{"formula": "the gas-phase protolysis Si(CH3)4 + HBr → SiBr(CH3)3 + CH4", "xc": "CCSD(T)//ωB97X-D3(BJ)", "reaction enthalpy at 298 K [kJ/mol]": -109.8}
{"formula": "hydroxylated α-Al2O3(0001) slab carrying 15.3 bridging OH groups per square nanometer of surface", "case": "Ta atom (in C12H29N3Ta; bonded to 3 N, and to 3 O of the surface) of the adsorbed product of the step O-H* + Ta(NtBu)(NEt2)3 → O-Ta(NtBu)(NEt2)2* + HNEt2, surface coverage 0.73 nm⁻²", "xc": "r²SCAN on r²SCAN+rVV10 geometries", "remark": "the product may have lower forms", "Bader charge of Ta (ground state) [e]": 2.57, "Bader charge of Ta (with the core hole, counting its charge) [e]": 2.36, "adsorbate's gain of Bader electrons with the core hole (which overstates the charge transfer)": 0.30}
{"formula": "Si (silicon)", "case": "sulfur–germanium defect pair (S_Si–Ge_Si), spin-polarized, total moment 0 μB at charge state +2 and 1 μB at charge state +1", "xc": "DD-r²SCAN", "transition level above valence band (+2/+1) [eV]": 0.42, "transition level below conduction band (+2/+1) [eV]": 0.73}
{"formula": "bare monoclinic HfO2(-111)", "case": "Al atom (bonded to 3 Cl, and to O of the surface) of intact adsorbed AlCl3, coverage 0.76 per nm²", "xc": "HSE06 ΔSCF on r²SCAN+rVV10 geometries", "remark": "not checked against measurements", "core-level Al 2p3/2 binding-energy shift (relative to Al bonded to 3 Cl in gaseous AlCl3) [eV]": -2.73}
{"formula": "bare RuAl(110)", "case": "ordered monolayer of the carboxylic acid C12H25NO2 (R-COOH → RCOO* + ½ H2, R = 11-aminoundecyl), 3.19 molecules per nm², 2 per cell", "xc": "optB88-vdW on rev-vdW-DF2 geometries", "remark": "not checked against measurements; r2SCAN+rVV10's magnetism here may be an artefact; noisy by about 0.05 eV", "work function of the uncoated surface [eV]": 4.92}
{"formula": "the second transition state in the aqueous cleavage of the Ga-N bond of GaCl2(H2O)-NHGa(OH)2(H2O) (a cluster model of GaN) by H3PO4", "case": "3 further explicit waters, etchant at 1 mol/L, a path on which the metal first binds the new group; at this point: Ga-N breaks", "xc": "B3LYP-D4/C-PCM", "Ga-N distance (bond to the leaving group) [Å]": 2.880, "magnitude of the imaginary frequency [cm-1]": 108}
{"formula": "fluorinated monoclinic ZrO2(-111) surface at a F coverage of 18.0 nm⁻²", "case": "reaction Zr* + 4 F* + 4 Si(CH3)3(OCH3)(g) → Zr vacancy + Zr(OCH3)4(g) + 4 SiF(CH3)3(g) at a top Zr atom (originally bonded to 6 F; already out on the surface, 6.4 Å from its lattice site), 1.33 nm² cell of a rebuilt version of the surface", "xc": "HSE06-D3(BJ)//r²SCAN+rVV10", "remark": "r2SCAN+rVV10 missed its lab check on which materials etch; the surface has many rebuilt forms, and lower ones may exist; the surface is metastable, as it has a lower form", "overall reaction energy per atom removed [eV]": 2.16}
{"formula": "MoH2Cp2 adsorbed on Mo(111)", "xc": "rev-vdW-DF2", "remark": "an adsorbate's ring lies on the surface, and has nearly left its metal; some starts fell apart, so it may be short-lived", "zero-point energy change on adsorption [eV]": -0.22, "net Bader charge on the adsorbate [e]": -1.81, "work function change on adsorption (one adsorbate per 1.55 nm²) [eV]": -0.57}
{"formula": "AuAl2 (purple plague)", "sg": "Fm-3m, No. 225", "case": "phosphorus interstitial, energetically preferred kick-out site, P on the Au site with the Au atom pushed off-lattice, P coordinated by 8 Al, P2 molecule as P source", "xc": "PBEsol on rescaled r²SCAN geometries", "remark": "not checked against measurements; the lowest interstitial has a host atom off its site, which may take a high barrier to reach; in the undisturbed crystal it would dissolve less, bind to vacancies more strongly and perhaps move faster", "solution energy (without zero-point energy) [eV]": 0.43, "solution energy (with zero-point energy from r2SCAN) [eV]": 0.44}
{"formula": "amorphous 1:3:6 indium-gallium-zinc oxide", "case": "O atom (bonded to 4 Zn; 3.04 Å from the defect) at an O vacancy (charge 0; the missing O was bonded to 2 Ga and 2 Zn; nearest metals Ga at 1.5 Å, Zn at 1.6 Å, Zn at 2.3 Å, Ga at 2.7 Å and Ga at 3.5 Å)", "xc": "r2SCAN", "remark": "such values missed their lab check; a learned potential made the glass", "quadrupole coupling C_Q of ¹⁷O [MHz]": 1.44, "field-gradient asymmetry η": 0.54}
{"formula": "SiN:H (Si-rich, amorphous, H content 13 at.%, model Si52N56H16)", "case": "reaction Si-H + HBr → Si-Br + H2 of one molecule with one Si-H bond, mean value for 3 representative bonds", "xc": "rev-vdW-DF2 on r²SCAN+rVV10 geometries", "remark": "the same calculation in r2SCAN+rVV10 missed its lab check on reaction energies; the glass is a bond-switching model", "reaction energy (from the free gas and the empty glass, with the by-product removed to the gas, negative if favourable) [eV]": -0.43}
{"formula": "amorphous In2O3", "case": "O atom (bonded to 4 In; 2.98 Å from the defect) at an O vacancy holding one H (charge +1; as H on metal; the missing O was bonded to 4 In; nearest metals In at 2.3 Å, In at 2.4 Å, In at 2.5 Å, In at 2.6 Å and In at 3.5 Å)", "xc": "HSE06 on r²SCAN geometries", "remark": "such values missed their lab check; a learned potential made the glass", "quadrupole coupling C_Q of ¹⁷O [MHz]": -2.98}